First-principles data

Within RPBE//rev-vdW-DF2, the reaction Hf(MeCp)2N* → Hf(MeCp)2* + N* on Hf/N-terminated HfN(100) (remark: an adsorbate's ring lies on the surface, and has nearly left its metal; the barrier may be far too high, as the path may not begin at the reactant's lowest pose) is found to have an activation barrier relative to the adsorbed reactant of 2.51 eV.
Within transition-state theory with Eckart tunneling on PBE0-D3(BJ)//ωB97X-D3(BJ), the gas-phase ligand exchange TiCpCl3 + Al(CH3)3 → Ti(CH3)Cl3 + Al(CH3)2Cp (remark: not checked against measurements; a lower saddle may exist) is found to have a log10 rate constant (cm3 molecule-1 s-1, 100 °C, high-P limit) of -37.5, a log10 rate constant (cm3 molecule-1 s-1, 200 °C, high-P limit) of -33.1, a log10 rate constant (cm3 molecule-1 s-1, 300 °C, high-P limit) of -30.2 and a log10 rate constant (cm3 molecule-1 s-1, 400 °C, high-P limit) of -28.1.
Within PBEsol on HSE06 geometries, a Zr$_\text{Al}$-La$_\text{Al}$ pair in α-aluminium oxide (charge 0, spin 1/2, about C3 symmetry, nucleus: Al with 6 O at 1.84 to 2.01 Å, 3.56 Å from the atom with the most spin, mean of 3 alike) is found to have a ²⁷Al C$_{Q}$ of -4.30 MHz and a Voronoi spin population of the atom of 0.001 electrons.
Within HSE06, an O$_\text{N}$-Al$_\text{Si}$ pair in β-trisilicon tetranitride (ground-state structure at each charge state q) (remark: not checked against measurements) is found to have a lowest eigenvalue of the elastic dipole tensor in charge state 0 (positive for lattice expansion) of 1.8 eV, a second-largest principal component of the elastic dipole tensor for charge state 0 (positive if the defect expands the lattice) of 4.7 eV and a largest principal value of the elastic dipole tensor in charge state 0 (positive for lattice expansion) of 6.5 eV.
interstitial O in amorphous Ga-Zn-O with an Ga/Zn atomic ratio of 1/5 (avg. over sites) was studied in HSE06 + transition-state theory with r²SCAN prefactors (remark: a learned potential made the glass; not checked against measurements; it may sooner change its charge at most sites; a lower hop is often missed), where its log₁₀(k/s⁻¹) for lowest-barrier transfer of the O–O bond to a new O pair, q = 0, 100 °C equals -6.8, its log₁₀(k/s⁻¹) for lowest-barrier transfer of the O–O bond to a new O pair, q = 0, 250 °C equals -1.1 and its log₁₀(k/s⁻¹) for lowest-barrier transfer of the O–O bond to a new O pair, q = 0, 400 °C equals 2.1.
Decohesion between adjacent (111) planes in niobium metal in Im$\bar{3}$m, cubic (cleaved between atomic layers spaced 0.95 Å apart) was studied in r²SCAN (remark: r2SCAN probably overstates the clean faces' magnetism), where its unrelaxed separation energy at an opening displacement of 1.05 Å equals 2.310 J m⁻², its unrelaxed separation energy at an opening displacement of 1.4 Å equals 3.246 J m⁻², its unrelaxed separation energy at an opening displacement of 1.9 Å equals 4.178 J m⁻², its unrelaxed separation energy at an opening displacement of 2.6 Å equals 4.885 J m⁻², its unrelaxed separation energy at an opening displacement of 3.6 Å equals 5.336 J m⁻² and its decohesion energy for complete rigid separation equals 5.582 J m⁻².
The reaction Ge2H5* → GeH2* + GeH3* (decomposition of an adsorbed fragment; the group's GeH3 moves to a surface Si atom that is bonded to its site, and its Ge atom bonds to a surface Si atom that is bonded to its site) at neighbouring atoms of two dimers in one row (Si-Ge2H5 and Si-H) on otherwise uncovered silicon (001) surface with 2×1 periodicity (2.36 nm² slab cell) was studied in RPBE//r²SCAN+rVV10 (remark: r2SCAN+rVV10 missed its lab check on barriers; a state with two lone dangling bonds may have a lower, spin-polarized form; other bonds change too; the reference surface relaxed to a lower form), where its E$_{a}$ equals 0.58 eV.
A Ga atom (bonded to 4 O; to 5 O without the defect; 3.63 Å from the defect) at an O vacancy holding one H (charge +1; as H on metal; the missing O was bonded to 3 Ga and 1 Zn; nearest metals Ga at 1.7 Å, Ga at 2.1 Å, Ga at 2.3 Å, Zn at 2.8 Å and Ga at 3.5 Å) in amorphous Ga-Zn mixed oxide with a molar Ga-to-Zn ratio of 5:1 was studied in HSE06 on r²SCAN geometries (remark: such values missed their lab check; a learned potential made the glass), where its ⁷¹Ga quadrupolar coupling constant C_Q equals -24.7 MHz.
The reaction NH3(g) + CH3* → NH2* + CH4(g) (exchange with a surface group; the molecule's H atom bonds to the surface group's C atom, and the rest of the molecule stays on the surface) at a surface Ga atom on otherwise H-terminated GaN(0001) under −1.5% in-plane strain (H coverage of 3/4 monolayer, adjacent Ga-H group, surface supercell of 1.02 nm²) was studied in rev-vdW-DF2//r²SCAN+rVV10 (remark: not checked against measurements), where its E$_{a}$ (relative to the adsorbed state) equals 1.45 eV, its energy of the transition state above the separated reactants equals -0.29 eV and its reverse barrier from the adsorbed products equals 0.23 eV.
C on Si's site next to Mg on Si's site in 4H-SiC in P63mc (in its lowest form at each charge) was studied in r²SCAN (remark: the spin is unsure; not checked against measurements), where its lowest eigenvalue of the elastic dipole tensor in charge state 0 (positive for lattice expansion) equals -4.5 eV, its second-largest principal component of the elastic dipole tensor for charge state 0 (positive if the defect expands the lattice) equals -0.1 eV and its largest principal value of the elastic dipole tensor in charge state 0 (positive for lattice expansion) equals 15.9 eV.
N on O's site near the interface of Al2O3 on GaN(0001) (1.1 Å into the amorphous Al2O3 from interface 2, the N face, (000-1), of GaN against Al2O3, at a site bonded to 3 Al) was studied in r²SCAN (remark: one site in one model; the same calculation in HSE06 missed its lab check), where its (0/-1) charge transition level above the VBM of GaN equals 1.41 eV.
Within HSE06, an Y$_\text{Hf}$-Al$_\text{Zr}$ pair in ordered Hf$_{0.5}$Zr$_{0.5}$O$_{2}$ in Pc, monoclinic (polar orthorhombic phase, Hf and Zr in alternate (001) planes, charge -1, spin 1/2, about C1 symmetry, nucleus: Al with 6 O at 1.92 to 2.01 Å, part of the defect, 1.92 Å from the atom with the most spin) (remark: this charge is never the stable one; the isotropic part lacks core polarization) is found to have an aluminum-27 A-tensor principal value closest to zero of -24.2 MHz, an intermediate-magnitude principal component of A(²⁷Al) of -27.3 MHz and a largest-magnitude principal component of A(²⁷Al) of -27.6 MHz.
Within BEEF-vdW on rev-vdW-DF2 geometries, an ordered monolayer of the phosphonic acid C6H7O3P (R-PO(OH)2 → RPO3* + H2, R = phenyl) on pristine Ag(111) (remark: this kind of calculation missed its lab check) is found to have an energetically most favorable coverage on a per-molecule basis (out of 3.47, 3.97 and 4.63) of 3.47 molecules/nm².
Within PBEsol, the band of the bend of OH bonded to Si (mixed with the Si-O stretch of O bonded to Hf and Si; the higher in wavenumber of 2 such; one mode per cell) at the reacting site before the step O-Hf(C5H5)(OH)2* + H2O → O-Hf(OH)3* + CpH (earlier: HfCp(NMe2)3 binds at O-H and loses NMe2 as HNMe2, then H2O replaces the grafted group's NMe2 with OH, releasing HNMe2 (twice)) on SiO$_{2}$(101) (α-cristobalite, 4.9 single silanols/nm²) (lateral cell size 1.6 nm²) (remark: not checked against measurements; rough, from few k-points) is found to have an integrated IR absorption intensity per cell, summed over both in-plane polarisations of 59 km/mol.
Within r²SCAN, O interstitial close to the Si(001)/HfO$_{2}$ interface (0.5 Å into the amorphous HfO2 from interface 1, the upper (001) face of Si against HfO2, bonded to 1 Hf + 2 Si at charge 0, bonded to 1 Hf + 1 Si at charge -2) (remark: one site in one model; shallow levels aren't counted; the defect moves or rebonds away from this site) is found to have a stable charge state throughout the Si band gap of 0.00 e.
A surface Mo atom (bonded to O and 10 Mo, and to O of the adsorbate; 1.2 Å below the adsorbate-free surface's top heavy atom; one of 2 alike) beside intact adsorbed MoOCl4 on Mo(110)-(2×1) with 0.5 ML of O in threefold hollow sites (at a coverage of 0.89/nm²) was studied in r²SCAN ΔSCF on r²SCAN+rVV10 geometries (remark: its lab check passed, but had no case like this; partly dissociated, with a bond stretched by over 18%; at best metastable, as a reacted form is lower), where its Mo 3d5/2 core-level binding energy relative to E$_{F}$ (calibrated against one experimental peak) equals 228.18 eV, its Mo 3d5/2 core-level shift with respect to the substrate line equals 0.28 eV, its Mo 3d5/2 BE shift from the substrate line (initial-state part only) equals 0.39 eV and its Mo 3d5/2 XPS shift due to final-state effects, measured from the substrate's own peak equals -0.11 eV.